First-principles data

We ran PET-OMat-S+D3(BJ) (machine-learned potential) on Se substituting for S (next to 2 Hg and 2 Zn) in MgHg3Zn2S6 (Cm) (1 in 18) and found that its ΔE_sub is 0.27 eV.
We ran rVV10 on Se substituting for Hg in cinnabar (HgS) (P3221) (1 in 12) and found that its ΔE_sub is 1.51 eV.
We ran GGA-PBEsol on the Al_Zn defect (site 4 of 4) in Zn2HgTe3 (Pm, no. 6) (1 in 8) (remark: doubtful) and found that its ΔE_sub is 0.76 eV.
When the Cl_B defect in CrB-type NbB (Cmcm, no. 63) (1 in 14) is calculated with GGA-PBEsol, the ΔE_sub is 4.84 eV.